First-principles data

- ZnInGaO4 (R3m), Sc on In's site, ordered model, neutral, 1e20 defects/cm³: HSE06 (partly with r2SCAN force constants) + T-matrix and Boltzmann transport (remark: the same calculation in r2SCAN missed its lab check; the real, disordered material conducts heat much less well) κ_ph(300 K) along c 17.1 W/(m·K)
- HfO2 (Pca21), Si on Hf's site next to Ti on Hf's site, charge +1, spin 1/2, about C1 symmetry, nucleus: Si with 6 O at 1.77 to 1.86 Å, part of the defect, 1.83 Å from the atom with the most spin: r2SCAN on HSE06 geometries (remark: a lower, rearranged state exists; the electron may be partly the host's own) net spin within the atom's Voronoi cell -0.013 electrons
- CO-precovered Rh(111) (9.9 CO per nm²) with adsorbed N2H4, 1.01 nm² surface supercell: optB88-vdW//rev-vdW-DF2 (remark: the same calculation in rev-vdW-DF2 missed its lab check on clean surfaces) adsorption energy ΔE_ads (exothermic negative) -1.93 eV, change in adsorption energy relative to the clean surface (positive = weaker binding) -0.40 eV
- gaseous Se(NH2)(NHtBu)⁺, doublet, cation of: amido(tert-butylamido)selenium: ωB97X-D3(BJ) (remark: the ion is at best metastable) minimum Se–N distance between central atom and ligand 1.766 Å, largest Se–N separation between centre and ligand 1.794 Å, N–Se–N interatomic angle 95 degrees
- N on O's site with added H near the interface of amorphous Al2O3 on amorphous InGaZn4O7, 2.2 Å into the amorphous InGaZn4O7 from interface 1: HISS (remark: one site in one model; a metastable level in HSE06; the passivant doesn't stay bonded at the defect; includes a wider rearrangement of the stack; its depth differs with its charge; the same calculation in HSE06 missed its lab check) Fermi level above the amorphous InGaZn4O7 VBM at which charge states +3 and +2 have equal formation energy 1.87 eV
- an extra O atom in amorphous Ti35Si22N43, in one cell, at the highest saddle of the easiest endless path, with nearby atoms Si 1.70, Ti 1.98, Ti 2.09 Å away, without zero-point energy: RPBE on rescaled r2SCAN geometries (remark: not checked against measurements; a site's energy may be too low, if the glass itself settled; a cell of the glass isn't fully settled; the settled glass's own saddles weren't calculated, which makes the barrier unsure; a most stable site has a host atom moved to another place, and a lower one may have been missed; for H in metallic glasses such barriers are mostly above the measured ones; a learned potential made the glass) diffusion activation energy E_D 2.48 eV
- monoclinic ZrO2 (P21/c), As on O's site, on the O site with 3 Zr neighbours at a mean 2.09 Å, net spin 0 μB at charge +5 and 1 μB at charge +4, in a metastable form at charge +4: DD-r2SCAN (remark: it has rearranged away from the named sites; one charge is never the lowest (negative U)) mass-weighted atomic displacement between the relaxed +5 and +4 charge states 2.62 amu^½ Å, maximum atomic displacement between charge states +5 and +4 0.17 Å
- Si(100)-(2×1) slab fully Cl-capped at the dimers, one Cl per dimer atom, etch step (*Si)2(*SiCl)SiCl + Cl(g) → (*Si)2SiCl2 + *SiCl• (Cl• breaking the Si-Si dimer bond; biaxially strained by -2%), surface unit cell of 1.14 nm²: rev-vdW-DF2//r2SCAN+rVV10 (remark: r2SCAN+rVV10 missed its lab check on barriers; a barrierless path may exist; its electronic state is in doubt; semilocal DFT tends to lower or remove radicals' barriers; the saddle may be that of another motion) E_act relative to an intermediate state 0.14 eV, overall barrier (largest rise from any state to a later one) 0.14 eV
- 4H-carborundum (P6_3mc, no. 186), S substituting for C adjacent to the H interstitial, at the k site of C, total magnetic moment 0 μ_B for q = +3 and 1 μ_B for q = +2: DFT-HSE06 (remark: a lower electronic state was found; it has rearranged away from the named sites; one charge is never the lowest (negative U); the pair isn't bound at some charges; one vibration describes it poorly; such barriers missed their lab check, and real ones can be far lower) classical barrier to hole trapping by the defect in charge state +2, from configuration-coordinate curves 0.21 eV
- amorphous Ga-Zn oxide (Ga:Zn = 1:2), O atom (neighbours Ga at 1.83 Å (which has 5 O), Zn at 1.92 Å (4 O), Zn at 1.93 Å (3 O); 2.93 Å from the defect) at an O vacancy (charge 0; the missing O was bonded to 1 Ga and 3 Zn; nearest metals Zn at 1.4 Å, Zn at 1.8 Å, Zn at 1.8 Å, Ga at 3.2 Å and Zn at 3.2 Å): DFT-r2SCAN (remark: not checked against measurements; a learned potential made the glass; includes a lasting rearrangement of the glass; with the core hole its sign may differ) initial-state O 1s core-level binding energy shift relative to the O average in the defect-free film 0.15 eV, O 1s BE shift (initial state only, same atom, defective minus pristine) 0.42 eV
- tetragonal SrTiO3 (I4/mcm), Ni on Ti's site, net spin 1 μB at charge -1 and 2 μB at charge -2: DD-r2SCAN (remark: one charge is never the lowest (negative U); depends on the cell's size; may include a distortion of the host itself; such values missed their lab check) vertical optical emission energy, conduction band to defect, charge -1 before capture 1.52 eV, vertical absorption energy for exciting a valence band electron to the defect at charge -1 2.23 eV
- e + MoO2Cl2(OH2) → H2O + MoO2Cl2+ + 2e (dissociative ionization, gas phase): CCSD(T)//ωB97X-D3(BJ) (remark: not checked against measurements; some of this molecule's thresholds have a large triples correction) reaction threshold energy from thermochemistry at 0 K 12.17 eV
- perovskite SrTiO3 with 4 Bi for Sr and 4 Sc for Ti in 8 formula units, one quasi-random cell, stress-free, space group Cc, pseudocubic axes a ≤ b ≤ c: DFT-PBEsol (remark: the same calculation in PBEsol on the r2SCAN+rVV10 structure missed its lab check) high-frequency dielectric constant along a 5.84, ε_∞ (E ∥ b) 5.71, electronic (ion-clamped) permittivity along c 5.71
- amorphous Ga-Zn oxide (Ga:Zn = 2:1), O atom (of a hydroxyl; neighbours Ga at 1.92 Å (which has 4 O), Zn at 2.01 Å (4 O), Zn at 2.18 Å (4 O); H at 0.985 Å; 0.98 Å from the defect) at interstitial H (charge +1; as a hydroxyl; nearest metals Ga at 2.4 Å, Zn at 2.5 Å, Ga at 2.7 Å, Ga at 2.8 Å and Zn at 2.8 Å), 1 eV broadening, energy scale calibrated to ZnO's measured peak: r2SCAN with a full core hole (remark: such values missed their lab check; a learned potential made the glass) oxygen K-edge photoabsorption onset (defined by σ reaching 0.25 Mb) 534.38 eV, spectral centroid E_c of the oxygen K-edge absorption in the range 528 to 548 eV 539.74 eV, position of the only O K-edge absorption peak 537.8 eV
- gaseous SiF(OH), name: fluoro(hydroxo)silicon: binary-encounter-Bethe (BEB) theory on G0W0 levels//ωB97X-D3(BJ) (remark: this method missed its lab check) peak value of the total electron ionisation cross-section Q_ion 5.99 Å²
- α-Al2O3 (R-3c), C on O's site next to Ge on Al's site, charge +1, spin 1, about C1 symmetry, nucleus: Al with 5 O at 1.82 to 2.04 Å and 1 C at 2.11 Å, 2.11 Å from the atom with the most spin: PBEsol on HSE06 geometries ²⁷Al C_Q -4.23 MHz, net spin within the atom's Voronoi cell 0.039 electrons